Calculated properties

Crystal & Space group & Case & Theory & Result \\
\hline
CrMnSe4 & C2/m & - & rev-vdW-DF2 & average volume per atom 20.0 Å^3/atom \\
LaCrC2 & Amm2, #38 & under 8 GPa pressure & OFR2 & density of states within about 0.2 eV of the Fermi energy 0.364 states/eV per atom; mean carrier speed at the Fermi energy 3.102 10⁵ m/s; spin polarization near E_F 24.56 %; largest on-site spin moment 1.749 μ_B \\